Task: estimate the DFT (r2SCAN) result for intermetallic Mg2NbIr3 (No. 65).
Answer: mean interband ε2 from 800 to 2500 nm 38